MoNb₂SiTe₆ (Pnma) | HSE06 | theoretical band gap: 0.80 eV